Simulation summary

Compound	Space group	Case	Method	Remark	Result
ZrHfN<sub>2</sub>	Pm	neutral missing hafnium atom (site 3 of 3), supercell of 24 atoms	PBEsol	-	electronic density of states near the Fermi level (within about 0.4 eV) 0.259 states/eV per atom
rock-salt ScN	Fm-3m	(110) surface, thickness t = 14.2 Å	RPBE	doubtful: it includes the strain energy of another functional's geometry	surface energy 2.49 J/m2
AlB<sub>2</sub>	P6/mmm	(11-20) surface, thickness t = 12.0 Å	RPBE	doubtful: it includes the strain energy of another functional's geometry	surface energy 1.81 J/m2
Al<sub>4</sub>P<sub>3</sub>N	P-43m	germanium dopant on a phosphorus site, 1 out of 12	PBE	-	maximum local spin moment 0.171 μB
HfTiGe2Si2	F222	-	PET-MAD-S 1.6 (machine-learned potential)	-	average volume per atom 15.9 Å³/atom
LiNaS<sub>2</sub>	C2/m	(010) surface, thickness t = 6.9 Å	PBEsol	-	average nearest-neighbour interatomic distance 2.389 Å; vertical distance between the film's topmost and bottommost nuclei 4.675 Å; shortest interatomic distance 2.131 Å
Ge<sub>3</sub>Si	P3m1	phosphorus dopant on a silicon site (site 2 of 2), 1 out of 8	mBJ	-	calculated energy gap between occupied and unoccupied states 0.000 eV
In2GaAlSb4	#156	(11-20) slab, 8.9 Å slab	LDA	doubtful: it includes the strain energy of another functional's geometry	surface energy 0.51 J/m2